r2SCAN predicts that Mn at the Σ3 (112)[1-10] symmetric tilt grain boundary in fcc Ir (one solute atom per 0.72 nm²) (remark: not checked against measurements) has a surface segregation energy from a substitutional site in bulk Ir, solute at its most stable site on either fracture surface (negative if bound) of -0.57 eV.